Computed values

Compound & Symmetry & Case & measured & Theory & Remark & Result \\
\hline
In$_2$TeS$_4$ & I4/m, No. 87 & - & - & G0W0@r²SCAN (with r²SCAN's spin-orbit coupling added) & - & computed E$_g$^dir (G0W0+SOC) 2.96 eV; computed direct QP gap minus fundamental QP gap (G_0W_0, SOC included) 0.31 eV \\
Sc2TcNi & Fm-3m & (210) surface, no spin & - & r²SCAN+rVV10 & - & E$_{vac}$ − E$_F$ 3.44 eV \\
Cs₂RbGaOS₂ & P2₁/c & - & - & r²SCAN & - & formation energy -1.50 eV atom⁻¹ \\
VMoN$_2$ & P$\bar{6}$m2, No. 187 & - & - & r²SCAN & - & average volume per atom 9.3 A^3/atom \\
SrCuB$_3$As & I4/mmm, No. 139 & - & - & HSE & - & computed energy gap 0.00 eV \\
TaNb$_2$Ga$_2$ & P4/mbm, No. 127 & spin-orbit: if heavy & - & the Boltzmann equation for a metal (on r²SCAN's electron-phonon coupling, with PBEsol's spin-orbit correction) & - & resistivity due to electron-phonon scattering at 300 K 19.91 μΩ cm; phonon-limited resistivity at 300 K along the most conductive direction (r2SCAN, with any spin-orbit correction) 11.82 μΩ cm; maximum-to-minimum directional resistivity ratio from r2SCAN with any spin-orbit coupling correction 2.56; electronic mean free path ℓ at T = 300 K from r²SCAN, with any spin–orbit coupling correction included 10.2 nm; Drude momentum relaxation time of electrons at 300 K in r2SCAN, with any spin-orbit coupling correction included 18.7 fs; r2SCAN square-wire resistivity ρ (w = 8 nm, T = 300 K, any SOC correction included) 22.6 μΩ cm \\
LaTa$_3$O$_6$ & P6$_3$22, No. 182 & gap: HSE06, wavelength: 589, thickness: 500 & - & r²SCAN & - & computed Kane energy E$_P$ of the lowest direct interband transition 0.03 eV \\
NbMo$_2$Tc$_3$ & P$\bar{3}$m1, No. 164 & - & - & r²SCAN+rVV10 & - & magnetic moment per atom 0.00 μ_B/atom \\
Mg$_5$SiAs$_2$ & R$\bar{3}$m, No. 166 & - & - & r²SCAN & - & computed energy gap 0.99 eV \\
Nb$_2$VMoSe$_6$ & P6$_3$22, No. 182 & temperature: 300 & - & r²SCAN & without scattering by spins & largest eigenvalue of κ$_{lat}$ (r2SCAN, phonon BTE, T = 300 K) 12.43 W/(m·K); mean κ$_{lat}$ at 300 K with no phonon–isotope scattering (r2SCAN phonon BTE) 9.90 W/(m·K); BTE-calculated LTC along the a axis at 300 K using r2SCAN 12.43 W/(m·K); κ$_L$ along b at 300 K (r2SCAN, phonon BTE) 12.43 W/(m·K); κ$_L$ along c at 300 K (r2SCAN-BTE) 3.97 W/(m·K) \\
MgVO$_2$ & R$\bar{3}$m, No. 166 & - & - & r²SCAN+U & - & bulk modulus 175 GPa \\
carborundum & R$\bar{3}$, No. 148 & - & SiC (phase not stated): band gap 3.26 eV & HSE & - & computed energy gap 3.94 eV \\
Hg2Ta3Se6 & P3m1 & - & - & GGA-PBEsol & - & formation energy -0.66 eV atom⁻¹ \\
Ba₃LaAlGeO₈ & Pc & - & - & r²SCAN & - & shear modulus of elasticity 43 GPa; E 110 GPa \\
Cs2GeH3 & P3m1 & - & - & r²SCAN & - & magnetic moment per atom 0.00 μ_B/atom \\
Mo$_3$C$_2$ & C2/m, No. 12 & (20$\bar{1}$) surface plane & - & LDA & - & E$_{vac}$ − E$_F$ 4.55 eV \\
PrEu2TaO6 & P21/c & - & - & HSE & - & formation energy -3.14 eV atom⁻¹ \\
Rb$_4$NaLu$_3$Ta$_2$O$_{12}$ & P2$_1$2$_1$2, No. 18 & - & - & r²SCANh & - & high-frequency dielectric constant ε$_∞$ 3.15; lowest zone-center optical phonon frequency 15 cm⁻¹; highest Γ-point phonon frequency including LO–TO splitting 728 cm⁻¹ \\
In₂Au₃Pr & #194 & - & - & GGA-PBEsol & - & bulk modulus 96 GPa \\
AcCdPO & R$\bar{3}$m, No. 166 & - & - & HSE & - & computed minimum direct energy gap 1.94 eV \\
SiB$_6$As & P$\bar{1}$, No. 2 & - & - & r²SCAN+rVV10 & - & calculated density 3.24 g/cm3; decomposition energy ΔE$_d$ (compound minus competing phases) 21 meV per atom; atomization energy per atom 5.87 eV atom⁻¹ \\
Cd3Sb2O8 & C2/c & - & - & HSE & - & computed energy gap 2.23 eV \\
Bi$_3$O$_3$S & P$\bar{3}$1m, No. 162 & - & - & r²SCAN & - & formation energy -0.88 eV atom⁻¹ \\
Sc$_3$BN & R$\bar{3}$m, No. 166 & - & - & GGA-PBEsol & - & bulk modulus 110 GPa \\
ordered Cd$_{0.5}$Zn$_{0.5}$S$_2$ & P2$_1$/c, No. 14 & - & - & r²SCAN & - & computed minimum direct energy gap 2.05 eV \\
ordered K$_{0.5}$Na$_{0.5}$AlTe$_2$ & P4/mcc, No. 124 & (310) surface plane & - & r²SCAN+rVV10 & - & E$_{surf}$ 0.38 J m⁻² \\
CuNi$_4$O$_5$ & C2/m, No. 12 & - & - & r²SCAN+U & - & calculated density 6.78 g/cm3; decomposition energy ΔE$_d$ (compound minus competing phases) 15 meV per atom \\
monoclinic AlNbO4 & C2/m & (40-1) surface & - & r²SCAN & - & E$_{surf}$ 0.90 J m⁻² \\
stage-1 LiC$_6$ & - & - & resistivity 55.6 μΩ cm (along c, conductivity, first-stage graphite intercalation compound) & r²SCAN & - & ρ(300 K) 3.3 μΩ cm \\
V$_4$SiC$_2$ & Cmcm, No. 63 & - & - & r²SCAN & - & shear modulus of elasticity 127 GPa; E 324 GPa \\
β-indium(II) selenide & - & - & - & HSE & - & density of states effective mass of holes calculated with the HSE06 hybrid functional 0.62 m₀; valence band complexity factor N$_v$*K* from HSE06 2.7; minimum effective mass of holes over all directions at the HSE06 level 0.12 m₀; largest principal hole effective mass (HSE06) 1.51 m₀; smallest HSE06 direct gap between the top two valence bands near the band edge 1.00 eV; assured hole complexity factor calculated with the HSE06 hybrid functional 2.7 \\
LaHfTaO$_6$ & Pna2$_1$, No. 33 & - & - & r²SCAN & - & formation energy -3.62 eV atom⁻¹ \\